Calculated properties

amorphous SiO2 surface with a Si-CH3 density of 4.1 nm⁻², reaction RuO4 → RuO4* (with its Ru=O added across a bond of the surface's Si, which opens), 1.45 nm² cell by optB88-vdW//r2SCAN+rVV10 (remark: not checked against measurements; may include the release of crowding strain; one patch of a glass that a learned potential made; the slab may have a lower form) → reaction energy to the adsorbed products, relative to the separated reactants 0.35 eV
surface reaction NH3(ads) + O(ads) → NH2(ads) + OH(ads) on Ru(10-15) by harmonic transition-state theory on r2SCAN+rVV10//rev-vdW-DF2 (remark: the same calculation in rev-vdW-DF2 missed its lab check on barriers) → log10 of the forward reaction rate per site in s⁻¹ at unit coverages and 200 °C 2.3, log10 of the forward reaction rate per site in s⁻¹ at unit coverages and 300 °C 4.1, log10 of the forward reaction rate per site in s⁻¹ at unit coverages and 400 °C 5.3, log10 of the reverse reaction rate per site in s⁻¹ at unit coverages and 300 °C 2.5
gas-phase reaction e + InF(OH) → In(OH) + F⁺ + 2e by CCSD(T)//ωB97X-D3(BJ) (remark: not checked against measurements) → thermodynamic threshold (T = 0 K) 20.12 eV
isolated system of one neutral nickel atom and one neutral molybdenum atom, lowest electronic state found, head-on collision, by centre-of-mass energy by scalar-relativistic ωB97M-V (remark: not checked against measurements) → apsis of the collision at 1000 eV 0.602 Å, apsis of the collision at 3000 eV 0.4241 Å
Hf0.5Zr0.5O2 (Pca2₁) doped with Ge at 9.38% of the cation sublattice, stress-free, one quasi-random Zr15Hf14Ge3O64 cell, single domain, axis 1 the long one and 3 along the polarization as counted from fluorite by HSE06 (remark: not checked against measurements; the polar phase is strongly distorted) → stiffness coefficient C11 204 GPa, stiffness coefficient C22 384 GPa, stiffness coefficient C33 370 GPa, stiffness coefficient C23 131 GPa, stiffness coefficient C13 41 GPa, stiffness coefficient C12 94 GPa
gas-phase dissociative electron attachment e⁻ + Zr(NMe2)2(OH) → Zr(NMe2)(OH) + NMe2⁻ by PBE0-D3(BJ)//ωB97X-D3(BJ) (remark: not checked against measurements; a ground state's spin is unsure) → thermodynamic threshold (T = 0 K) 3.51 eV
amorphous In-Ga-Zn-O (In:Ga:Zn = 3:1:2), O atom (bonded to 3 In and 1 Zn; 3.73 Å from the defect) at interstitial H (charge +1; as a hydroxyl; nearest metals Zn at 2.3 Å, Zn at 2.3 Å, In at 2.6 Å, In at 2.9 Å and In at 3.0 Å) by r²SCAN (remark: not checked against measurements; a learned potential made the glass; without the cell's charged background, about 0.2 eV higher per unit of positive charge; with the core hole its sign may differ) → initial-state O 1s core-level binding energy shift relative to the O average in the defect-free film -0.15 eV, ΔEB(O 1s, initial state) with respect to the same site in the defect-free cell 0.23 eV
MoSi2 (molybdenum disilicide) in I4/mmm, no. 139, C11b structure, under a constant hydrostatic pressure of 4 GPa, in tension along [001], other stresses relaxed, stress and strain counted from the hydrostatic state by r²SCAN (remark: not checked against measurements; in r2SCAN an instability sets in before the peak) → ideal tensile strength (first maximum of the true stress) 41.6 GPa, nominal tensile strain at the stress maximum 20 %
gaseous Mo(PF3)5, name: pentakis(trifluorophosphine)molybdenum by r2SCAN-D4//ωB97X-D3(BJ) (remark: not checked against measurements) → vertical IE 9.01 eV, adiabatic IP 8.38 eV, E(neutral) − E(anion) with both at the neutral equilibrium geometry 2.16 eV, AEA 2.69 eV, vertical detachment energy of the anion 3.13 eV
gaseous Ta(NtBu)H3, name: (tert-butylimido)trihydridotantalum by ωB97M-V//ωB97X-D3(BJ) → N 2p component of the MO emptied upon vertical ionization 52 %, Ta 5d component of the MO emptied upon vertical ionization 23 %, C 2p component of the MO emptied upon vertical ionization 15 %, H 1s component of the MO emptied upon vertical ionization 6 %, r_rms of the orbital vacated on vertical ionisation 1.7 Å
gaseous BeI, name: beryllium monoiodide by ωB97M-V//ωB97X-D3(BJ) (remark: not checked against measurements) → vertical IE 8.18 eV, adiabatic IP 8.11 eV, E(neutral) − E(anion) with both at the neutral equilibrium geometry 1.25 eV, AEA 1.49 eV, vertical detachment energy of the anion 1.77 eV
bare Cu(111), F atom (bonded to I, and to Cu of the surface; F-I 2.13 Å, F-surface Cu 2.12 Å; one of 2 alike) of intact adsorbed IF5, coverage 1.14 per nm² by PBEsol ΔSCF on r2SCAN+rVV10 geometries (remark: not checked against measurements; partly dissociated, with a bond stretched by over 18%) → F 1s binding energy shift relative to F bonded to I in gas-phase IF5 (1.89 Å from its heavy neighbor), with the adsorbate-free surface's work function added -4.58 eV
gaseous Cu(CO), name: carbonylcopper by ωB97X-D3(BJ) → Hirshfeld charge on Cu 0.06 e, carbonyl ligand Hirshfeld charge q(CO) -0.06 e, unpaired spin population on copper from Hirshfeld analysis 0.79, Hirshfeld ρs(CO ligand) 0.21
amorphous In-Ga mixed oxide with a molar In-to-Ga ratio of 1:5, O atom (bonded to 3 Ga; 3.97 Å from the defect) at interstitial H (charge +1; as a hydroxyl; nearest metals Ga at 2.5 Å, Ga at 2.5 Å, Ga at 2.7 Å, Ga at 2.8 Å and Ga at 3.1 Å) by HSE06 on r2SCAN geometries (remark: such values missed their lab check; a learned potential made the glass) → nuclear quadrupole coupling constant C_Q of ¹⁷O 5.62 MHz
gas-phase dissociative electron attachment e⁻ + BCl(OMe) → BCl⁻ + OCH3 by CCSD(T)//ωB97X-D3(BJ) (remark: not checked against measurements) → thermodynamic threshold (T = 0 K) 4.15 eV
single N-for-O substitution in an amorphous oxide with cation composition In:Ga:Zn = 3:1:1, charge +1, as N bonded to an O, with O bonded to In at 2.11 Å, In at 2.36 Å, and N bonded to Ga at 1.89 Å, In at 2.14 Å, In at 2.16 Å by r²SCAN (remark: a learned potential made the glass) → bond length d(O-N) 1.482 Å, largest harmonic vibrational wavenumber with only the defect atoms free to move 881 cm^-1, Bader effective charge of that O -0.87 e, Bader effective charge of that N -0.92 e
rutile TiO2 in P42/mnm, Fe on Ti's site, charge -2, spin 2, about D2h symmetry, nucleus: O with 2 Ti at 1.88 Å and 1 Fe at 2.04 Å, 2.04 Å from the atom with the most spin, mean of 2 alike by HSE06 → isotropic hyperfine interaction with the oxygen-17 nucleus -10.4 MHz, axial component of the ¹⁷O hyperfine tensor, (A∥ − A_iso)/2 -0.95 MHz, ¹⁷O quadrupolar coupling constant CQ -1.59 MHz, nuclear quadrupole coupling asymmetry η 0.83, net spin within the atom's Voronoi cell 0.036 electrons, s-orbital spin population in the atom's PAW sphere 0.004 electrons
polar orthorhombic (Pca21) ZrO2 with Ga on 6.25% of the cation sites and compensating vacancies on 1.56% of the O sites, (001) film at -2% biaxial strain, one quasi-random Zr30Ga2O63 cell, single domain, axis 1 the long one and 3 along the polarization as counted from fluorite by r2SCAN+rVV10 (remark: not checked against measurements) → stiffness coefficient C11 394 GPa, stiffness coefficient C22 398 GPa, stiffness coefficient C33 419 GPa, stiffness coefficient C23 151 GPa, stiffness coefficient C13 123 GPa, stiffness coefficient C12 186 GPa
amorphous HfO2 with 6.7 OH per nm², Mo atom (bonded to 6 F, and to O of the surface) of intact adsorbed MoF6, coverage 0.84 per nm² by r2SCAN on r2SCAN+rVV10 geometries (remark: one small patch, and a learned potential made the glass; partly dissociated, with a bond stretched by over 18%; a bond of the surface opens) → ground-state Bader charge of Mo 3.04 e
La5B2N6 in C2/m, no. 12, r2SCAN structure, axes b < c < a by PBEsol → mean Fermi velocity vF 4.50 ×10⁵ m/s
gas-phase reaction e + CHFI → CFI + H⁺ + 2e by PBE0-D3(BJ)//ωB97X-D3(BJ) (remark: not checked against measurements) → thermodynamic threshold (T = 0 K) 17.11 eV
β-Si3N4(0001) slab with coverages of 6.0 nm⁻² for Si-H and 6.0 nm⁻² for NH, reaction Si-H* + HfCl4 → Si-Cl* + HfHCl3, 1.50 nm² cell by r2SCAN+rVV10 → Bader charge of the reacting Si atom at the transition state 3.08 e, Bader charge of the reacting H atom at the transition state -0.67 e, Bader charge of the reacting Hf atom at the transition state 2.40 e, Bader charge of the reacting Cl atom at the transition state -0.69 e
cod adsorbed on Rh(211), cod: 1,5-cyclooctadiene by RPBE//rev-vdW-DF2 (remark: the same calculation in rev-vdW-DF2 missed its lab check on binding energies) → ΔG_ads (harmonic approximation, 200 °C, 10 Pa) 0.42 eV, ΔG_ads (harmonic approximation, 300 °C, 10 Pa) 0.71 eV, ΔG_ads (harmonic approximation, 400 °C, 10 Pa) 0.99 eV
Ti2N (dititanium nitride) in P4_2/mnm, no. 136, silicon diffusion by exchange with a vacancy, on Ti's site, paired with a vacancy of Ti by RPBE on r2SCAN geometries (remark: not checked against measurements) → vacancy–solute binding energy, positive for attraction 0.44 eV